Computed values

Formula & System & Theory & Remark & Result \\
\hline
bare Cu$_2$O(111) surface & ordered monolayer of C6H6O (R-OH → RO* + H*, R = phenyl, H* on a surface anion) & optB88-vdW on rev-vdW-DF2 geometries & this kind of calculation missed its lab check; a non-stoichiometric surface may be more stable; at one density or more, not every molecule is bonded to the surface; at one density or more, protons moved, so the layer isn't quite the equation's product; at one density or more, includes a rearrangement of the surface & packing density with the lowest energy per molecule (out of 3.23 and 4.84) 3.23 molecules/nm² \\
pristine (111) facet of Cu & ordered monolayer of the sulfonic acid C18H38O3S (R-SO3H → RSO3* + ½ H2, R = octadecyl) & rev-vdW-DF2 & this kind of calculation missed its lab check & packing density with the lowest energy per molecule (out of 3.64, 4.55 and 5.21) 4.55 molecules/nm² \\
clean α-Al$_2$O$_3$(0001) surface & ordered monolayer of the phosphonic acid C12H11O3P (R-PO(OH)2 → RPO3H* + H*, R = biphenyl-4-yl, H* on a surface anion) & rev-vdW-DF2 & this kind of calculation missed its lab check; at one density or more, protons moved, so the layer isn't quite the equation's product; at one density or more, includes a rearrangement of the surface & packing density with the lowest energy per molecule (out of 2.56, 3.41 and 5.11) 2.56 molecules/nm² \\
bare W(110) & ordered monolayer of the sulfonic acid C10H5F17O3S (R-SO3H → RSO3* + ½ H2, R = 1H,1H,2H,2H-perfluorodecyl) & rev-vdW-DF2 & this kind of calculation missed its lab check & packing density with the lowest energy per molecule (out of 2.36, 2.83 and 3.54) 3.54 molecules/nm² \\
clean (001) surface of monoclinic WO$_3$ & ordered monolayer of the phosphonic acid C12H24F3O3P (R-PO(OH)2 → RPO3H* + H*, R = 12,12,12-trifluorododecyl, H* on a surface anion) & rev-vdW-DF2 & this kind of calculation missed its lab check; at one density or more, protons moved, so the layer isn't quite the equation's product & packing density with the lowest energy per molecule (out of 1.84 and 3.69) 1.84 molecules/nm² \\
bare monoclinic HfO2(-111) & ordered monolayer of the thiol C11H24OS (R-SH → RS* + H*, R = 11-hydroxyundecyl, H* on a surface anion) & BEEF-vdW on rev-vdW-DF2 geometries & this kind of calculation missed its lab check; at one density or more, protons moved, so the layer isn't quite the equation's product & packing density with the lowest energy per molecule (out of 2.29 and 4.58) 2.29 molecules/nm² \\
pristine (110) facet of Mo & ordered monolayer of the phosphonic acid C10H6F17O3P (R-PO(OH)2 → RPO3* + H2, R = 1H,1H,2H,2H-perfluorodecyl) & rev-vdW-DF2 & this kind of calculation missed its lab check & packing density with the lowest energy per molecule (out of 2.38, 2.86 and 3.58) 3.58 molecules/nm² \\